Calculated properties

r2SCAN on HSE06 geometries predicts that interstitial N in HfZrO4 [Pc] (polar orthorhombic phase, Hf and Zr in alternate (001) planes, charge -2, spin 1/2, about C1 symmetry, nucleus: Zr with 7 O at 2.08 to 2.49 Å and 1 N at 2.27 Å, 2.27 Å from the atom with the most spin) (remark: this charge is never the stable one) has a quadrupole coupling eQVzz/h of ⁹¹Zr of -30.2 MHz and a net spin on the atom (in its Voronoi cell) of 0.002 electrons.
HSE06 hybrid DFT predicts that a C_O center in monoclinic zirconium dioxide (charge +2, spin 1, on the O site with 3 Zr at a mean 2.09 Å, about C1 symmetry, nucleus: Zr with 6 O at 2.03 to 2.19 Å and 1 C at 2.40 Å, 2.4 Å from the atom with the most spin) (remark: this charge is never the stable one; the ground state is unsure) has a quadrupole coupling eQVzz/h of ⁹¹Zr of 38.8 MHz, a field-gradient asymmetry η of 0.83, a net spin on the atom (in its Voronoi cell) of 0.085 electrons, a net s spin on the atom (in its PAW sphere) of 0.005 electrons, a net p spin on the atom (in its PAW sphere) of 0.005 electrons and a net d spin on the atom (in its PAW sphere) of 0.048 electrons.